Compound  Case  Functional  Remark  Number of free holes per dopant
GaSb (F-43m) with C on 6.25% of the Sb sites (1.1×10²¹ cm⁻³)  periodic array of neutral dopants, at the undoped r2SCAN+rVV10 lattice, no spin-orbit coupling  LAK on r²SCAN geometries  not checked against measurements  1
F-43m GaSb host with carbon incorporated at 1.56% of the antimony lattice positions (2.7×10²⁰ cm⁻³)  regular array of uncharged dopant atoms, r2SCAN+rVV10-optimized cell of the undoped host, spin-orbit effects omitted  r²SCAN  not checked against measurements  1
ZnSe (F-43m) with N on 1.56% of the Se sites (3.4×10²⁰ cm⁻³)  periodic array of neutral dopants, at the undoped r2SCAN lattice, no spin-orbit coupling  TASK on r²SCAN geometries  not checked against measurements  1
F-43m CdTe host with arsenic incorporated at 1.56% of the tellurium lattice positions (2.3×10²⁰ cm⁻³)  regular array of uncharged dopant atoms, r2SCAN+rVV10-optimized cell of the undoped host, spin-orbit effects omitted  r²SCAN  not checked against measurements  1
GaP (F-43m) with Be on 6.25% of the Ga sites (1.5×10²¹ cm⁻³)  periodic array of neutral dopants, at the undoped r2SCAN lattice, no spin-orbit coupling  LAK on r²SCAN geometries  not checked against measurements  1
GaSb (F-43m) with Zn on 1.56% of the Ga sites (2.7×10²⁰ cm⁻³)  periodic array of neutral dopants, at the undoped r2SCAN+rVV10 lattice, no spin-orbit coupling  LAK on r²SCAN geometries  not checked against measurements  1
ZnSe (F-43m) with As on 3.12% of the Se sites (6.9×10²⁰ cm⁻³)  periodic array of neutral dopants, at the undoped r2SCAN lattice, no spin-orbit coupling  r²SCAN  not checked against measurements  1
Si-substituted BAs (F-43m, As-site dopant fraction 3.12%, dopant concentration 1.1×10²¹ cm⁻³)  periodically repeated neutral dopants, lattice constants fixed at the undoped r2SCAN values, no SOC  LAK on r²SCAN geometries  not checked against measurements  1
Ge-substituted GaP (F-43m, P-site dopant fraction 6.25%, dopant concentration 1.5×10²¹ cm⁻³)  periodically repeated neutral dopants, lattice constants fixed at the undoped r2SCAN values, no SOC  TASK on r²SCAN geometries  not checked against measurements  1
GaAlAs2 (P-4m2) with Mg on 3.12% of the Al sites (3.4×10²⁰ cm⁻³)  ordered alloy, periodic array of neutral dopants, at the undoped r2SCAN lattice, no spin-orbit coupling  TASK on r²SCAN geometries  not checked against measurements  1